Within RPBE//r2SCAN+rVV10, the reaction O-AlMeCl* + H2O → O-AlCl(OH)* + CH4 (co-reactant's ligand exchange; following O-H* + AlMe2Cl → O-AlMeCl* + CH4; the grafted Al is bonded to two O and one OH of the surface) on hydroxylated monoclinic HfO2 (001) with a bridging OH density of 7.6 nm⁻² (1.06 nm² supercell) (remark: not checked against measurements) is found to have a reactant adsorption energy (negative if bound) of -0.34 eV, an E(separated products) − E(separated reactants) of -1.49 eV, a net energy change from isolated reactants to isolated products at the most favorable site examined of -1.93 eV, an energy change on going from infinitely separated reactants to surface-bound products, before any desorb of -1.30 eV and an energy required to desorb the gaseous product of -0.19 eV.
Within rev-vdW-DF2//r2SCAN+rVV10, the ligand transfer F* + AlCl(CH3)2 → Cl* + AlF(CH3)2, which hands Cl to a top Zr atom (originally bonded to 5 F and 3 O; already with 1 Cl in place of as many F) on F-covered monoclinic ZrO2(-111), 18.0 F atoms/nm² (1.33 nm² surface cell) (remark: not checked against measurements; the starting surface has a lower form; the surface is metastable, as it has a lower form) is found to have an adsorption energy before reaction (negative if bound) of -1.22 eV and an E(adsorbed products) − E(separated reactants) of -0.68 eV.